Crystal	Symmetry	System	Functional	Result
orthorhombic YSc2In2N5	Imm2	+2% biaxial strain in the (001) plane	MACE-MPA-0 (machine-learned potential)	ΔE vs. the undeformed cell 12.15 meV atom⁻¹; average in-plane normal stress (+ tensile, − compressive) 7.334 GPa
orthorhombic In2Ga2P3Sb	Amm2	+4.5% shear strain between [001] and [010]	DFT (LDA)	ΔE vs. the undeformed cell 6.858 meV atom⁻¹; shear stress component 2.015 GPa
orthorhombic VTa2NbC4	Pmm2	-1.5% uniaxial strain along [100]	r²SCAN+rVV10	ΔE vs. the undeformed cell 4.003 meV atom⁻¹; σ_uniaxial (tensile > 0) -7.634 GPa
monoclinic ordered Si0.5Ge0.5	P2_1/m	+2% biaxial strain in the (001) plane	DFT-PBEsol	ΔE vs. the undeformed cell 9.563 meV atom⁻¹; average in-plane normal stress (+ tensile, − compressive) 3.503 GPa
orthorhombic TiW	Cmmm	-0.8% biaxial strain in the (010) plane	MACE-MPA-0 (machine-learned potential)	ΔE vs. the undeformed cell 1.654 meV atom⁻¹; average in-plane normal stress (+ tensile, − compressive) -2.093 GPa
monoclinic PbCd3Se2Te2	Pm	-2.4% biaxial strain in the (010) plane	SevenNet-l3i5 (machine-learned potential)	ΔE vs. the undeformed cell 5.672 meV atom⁻¹; average in-plane normal stress (+ tensile, − compressive) -0.999 GPa
monoclinic NiCu5	C2/m	-1% biaxial strain in the (001) plane	EAM (force field)	ΔE vs. the undeformed cell 2.198 meV atom⁻¹; average in-plane normal stress (+ tensile, − compressive) -3.076 GPa
Na2V3S6Te	P-62m	+2.25% shear strain between [0001] and [1-100]	PET-OMat-S (machine-learned potential)	ΔE vs. the undeformed cell 0.209 meV atom⁻¹; shear stress component 0.159 GPa
In8P6AsSb	Cm	+2.25% shear strain between [001] and [010]	GFN1-xTB (tight binding)	ΔE vs. the undeformed cell -1.902 meV atom⁻¹; shear stress component 0.397 GPa
orthorhombic InAlPSb	Pmm2	+2.4% uniaxial strain along [001]	DFT-r2SCAN	ΔE vs. the undeformed cell 3.038 meV atom⁻¹; σ_uniaxial (tensile > 0) 1.528 GPa
rhombohedral ordered AlAs0.5Sb0.5	R3m	+1% uniaxial strain along [11-20]	SevenNet-0 (machine-learned potential)	ΔE vs. the undeformed cell 0.462 meV atom⁻¹; σ_uniaxial (tensile > 0) 0.560 GPa
orthorhombic MgZn2O3	Imm2	+3.6% shear strain between [001] and [100]	PET-OMAD-S (machine-learned potential)	ΔE vs. the undeformed cell 2.955 meV atom⁻¹; shear stress component 2.244 GPa
hexagonal LaInGa	P-6m2	+0.75% biaxial strain in the (10-10) plane	PET-OMat-S (machine-learned potential)	ΔE vs. the undeformed cell 0.936 meV atom⁻¹; average in-plane normal stress (+ tensile, − compressive) 0.737 GPa
purple plague (AuAl2)	Fm-3m	+1.6% uniaxial strain along [001], other dimensions held	PET-OMat-S (machine-learned potential)	ΔE vs. the undeformed cell 0.719 meV atom⁻¹; σ_uniaxial (tensile > 0) 0.752 GPa
hexagonal Cr3C2N	P-62m	+1.6% biaxial strain in the (0001) plane, other dimensions held	PET-MAD-S 1.6 (machine-learned potential)	ΔE vs. the undeformed cell 7.699 meV atom⁻¹; average in-plane normal stress (+ tensile, − compressive) 9.284 GPa
monoclinic ScBN2	C2/m	+2.4% biaxial strain in the (001) plane	SevenNet-l3i5 (machine-learned potential)	ΔE vs. the undeformed cell 13.78 meV atom⁻¹; average in-plane normal stress (+ tensile, − compressive) 9.115 GPa